Calculated properties

amorphous In-Zn-O with In:Zn = 1:1, O atom (bonded to 1 In and 3 Zn; 2.40 Å from the defect) at an O vacancy (charge 0; the missing O was bonded to 2 In and 2 Zn; nearest metals In at 1.4 Å, Zn at 1.7 Å, In at 2.6 Å, Zn at 2.7 Å and Zn at 3.0 Å)
functional: r²SCAN
remark: such values missed their lab check; a learned potential made the glass; it may ionize in a larger cell
¹⁷O quadrupolar coupling constant C_Q: -1.34 MHz
EFG asymmetry parameter η: 0.89